* amorphous Ga-Zn oxide (Ga:Zn = 1:5), Zn atom (bonded to 4 O at 1.94 to 2.01 Å) (the lower in coupling of 2 such), defect-free, quenched sample 5: LAK on r²SCAN geometries (remark: such values missed their lab check; a learned potential made the glass) QCC C_Q for Zn-67 7.3 MHz
* amorphous In-Zn-O with In:Zn = 1:5, Zn atom (bonded to 4 O; 3.51 Å from the defect) at interstitial H (charge +1; as a hydroxyl; nearest metals Zn at 2.2 Å, Zn at 2.4 Å, Zn at 2.4 Å, Zn at 2.7 Å and In at 2.7 Å): LAK on r²SCAN geometries (remark: such values missed their lab check; a learned potential made the glass; includes a lasting rearrangement of the glass) QCC C_Q for Zn-67 12.2 MHz
* amorphous Ga-Zn-O with Ga:Zn = 1:2, Zn atom (bonded to 4 O; 3.97 Å from the defect) at an O vacancy holding one H (charge -1; as H on metal; the missing O was bonded to 1 Ga and 2 Zn; nearest metals Zn at 1.3 Å, Zn at 2.0 Å, Ga at 2.7 Å, Ga at 3.2 Å and Ga at 3.4 Å): LAK on r²SCAN geometries (remark: such values missed their lab check; a learned potential made the glass; metals trap two of the electrons, and in HSE06 such forms are almost never as stable as charge +1) QCC C_Q for Zn-67 22.3 MHz
* amorphous In-Zn-O with In:Zn = 1:2, Zn atom (bonded to 4 O; 3.85 Å from the defect) at an O vacancy holding two H (charge 0; as two H on metals; the missing O was bonded to 2 In and 2 Zn; nearest metals Zn at 1.9 Å, In at 2.4 Å, Zn at 2.6 Å, In at 2.8 Å and Zn at 3.0 Å): r²SCAN (remark: such values missed their lab check; a learned potential made the glass) QCC C_Q for Zn-67 27.7 MHz, EFG asymmetry parameter η 0.15
* a-InGaZnO (In:Ga:Zn = 2:1:3), Zn atom (bonded to 4 O; 3.23 Å from the defect) at interstitial H (charge +1; as a hydroxyl; nearest metals In at 2.5 Å, In at 2.7 Å, In at 2.8 Å, Zn at 2.9 Å and Zn at 3.1 Å): LAK on r²SCAN geometries (remark: such values missed their lab check; a learned potential made the glass) QCC C_Q for Zn-67 27.0 MHz
* amorphous In-Zn-O with In:Zn = 1:3, Zn atom (bonded to 3 O and 1 H; to 4 O without the defect; 1.68 Å from the defect) at an O vacancy holding one H (charge -1; as H on metal; the missing O was bonded to 1 In and 3 Zn; nearest metals In at 1.7 Å, Zn at 1.9 Å, Zn at 2.0 Å, Zn at 2.2 Å and Zn at 3.1 Å): LAK on r²SCAN geometries (remark: such values missed their lab check; a learned potential made the glass; it may ionize in a larger cell; metals trap two of the electrons, and in HSE06 such forms are almost never as stable as charge +1) QCC C_Q for Zn-67 -19.1 MHz
* a-InGaZnO (In:Ga:Zn = 1:3:6), Zn atom (bonded to 4 O; 3.86 Å from the defect) at interstitial H (charge -1; as H on metal; nearest metals Zn at 1.6 Å, Zn at 1.8 Å, Ga at 2.5 Å, Zn at 3.1 Å and Zn at 3.3 Å): LAK on r²SCAN geometries (remark: such values missed their lab check; a learned potential made the glass; usually not the lowest form at this charge) QCC C_Q for Zn-67 -17.7 MHz